Task: estimate the RPBE on rescaled rev-vdW-DF2 geometries result for Zr substituting for one Al atom at a depth of 4.7 Å in Al(111) (remark: the same calculation in rev-vdW-DF2 missed its lab check on pure metals).
Answer: substitution energy of Zr for Al relative to bulk Zr and bulk Al -1.31 eV

Task: estimate the rev-vdW-DF2 result for the Al-terminated RuAl(100) slab with Ir substituted at one Al site 5.8 Å below the surface (remark: this method missed its lab check on pure metals).
Answer: substitution energy of Ir for Al relative to bulk Ir and bulk Al 2.18 eV

Task: estimate the RPBE on rescaled rev-vdW-DF2 geometries result for one Zn atom filling a single Ti vacancy 0.4 Å beneath the Si/Ti-terminated (210) facet of TiSi (axes b < c < a) (remark: the same calculation in rev-vdW-DF2 missed its lab check on pure metals).
Answer: substitution energy of Zn for Ti relative to bulk Zn and bulk Ti 1.37 eV and segregation energy ΔE_seg referenced to a like site 5.1 Å beneath the surface (negative values favour this site) -1.68 eV

Q: What does RPBE on rescaled rev-vdW-DF2 geometries give for substitutional W on the Ti site 4.2 Å below the Si-terminated C49-TiSi₂(021) surface (axis setting a < c < b) (remark: the same calculation in rev-vdW-DF2 missed its lab check on pure metals; the real surface would probably be partly covered by its own adatoms)?
A: The substitution energy of W for Ti relative to bulk W and bulk Ti is 1.35 eV and the segregation energy ΔE_seg referenced to a like site 4.5 Å beneath the surface (negative values favour this site) is -0.11 eV.